Calculated properties

## MgGaF6 (space group Fm-3m, No. 225)
r²SCAN results
magnetic polarization J: 0.10 T
spin polarization P at the Fermi energy: -100 %

## CuMg14FeO16 (space group P4/mmm, No. 123)
r2SCAN+U results
magnetic polarization J: 0.14 T
spin polarization P at the Fermi energy: 5 %

## TlCoTc2O8 (space group C2/m)
r2SCAN+U results
magnetic polarization J: 0.11 T
spin polarization P at the Fermi energy: -100 %

## V4FeRu (space group P4/mmm)
r²SCAN results
magnetic polarization J: 0.049 T
spin polarization P at the Fermi energy: 14 %

## CsNaPaCl6 (space group P-31c)
r2SCAN+rVV10 results
magnetic polarization J: 0.036 T

## Sc2ZrSn (space group P4/mmm, No. 123)
r²SCAN results
magnetic polarization J: 0.30 T
spin polarization P at the Fermi energy: -16 %

## Zr6CoPd (space group I4/mmm, No. 139)
r²SCAN results
magnetic polarization J: 0.054 T
spin polarization P at the Fermi energy: -9 %

## Y3CoSn (space group P21/m, No. 11)
r²SCAN results
magnetic polarization J: 0.18 T
spin polarization P at the Fermi energy: 61 %

## La4GeBi2 (space group I-42d, No. 122)
r2SCAN+rVV10 results
magnetic polarization J: 0.087 T
spin polarization P at the Fermi energy: 18 %

## Ba2Mn5Ge4 (space group C2/m, No. 12)
r²SCAN results
magnetic polarization J: 0.17 T
spin polarization P at the Fermi energy: 29 %

## Fe2Pd6Ag (space group C2/m, No. 12)
r²SCAN results
magnetic polarization J: 0.72 T
spin polarization P at the Fermi energy: -51 %

## LaMnPdGe2 (space group I-4m2, No. 119)
r²SCAN results
magnetic polarization J: 0.49 T
spin polarization P at the Fermi energy: 14 %